amorphous InGaZnO4 (cooled at 3 K/ps), Ga atom (with a share of the trapped electrons; neighbours O at 1.84, 1.90 and 1.99 Å; nearest metal In at 2.53 Å; 2.38 Å from the defect) at interstitial H (charge -1; as a hydroxyl; nearest metals Ga at 2.4 Å, Ga at 2.4 Å, Zn at 2.5 Å, In at 3.1 Å and In at 3.2 Å) by LAK ΔSCF on r2SCAN geometries (remark: not checked against measurements; a learned potential made the glass; metals trap two of the electrons, and in HSE06 such forms are almost never as stable as charge +1; includes a lasting rearrangement of the glass; without the cell's charged background, about 0.2 eV higher per unit of positive charge) -> core-level Ga 2p binding-energy shift (relative to its element's mean in the defect-free film) -0.40 eV